Within r²SCAN, ZrTi4N6 (space group Cmcm, #63) (remark: metallic, and in good metals electrons carry most of the heat) is found to have a carrier thermal conductivity LσT at room temperature calculated with PBEsol of 9.9 W m-1 K-1, a B/G ratio of 1.56, a longitudinal speed of sound of 9.42 km/s, a transverse sound velocity of 5.54 km/s, an average sound velocity of 6.14 km/s, a Debye temperature TD of 846 K and a κ_min of 2.4 W m-1 K-1.

Mg3Al11 (space group Immm, #71) was studied in r²SCAN, where its perceptual lightness L* equals 94, its CIE 1976 a* coordinate equals 0.00, its CIE b* equals -1 and its CIELAB chroma C* equals 1.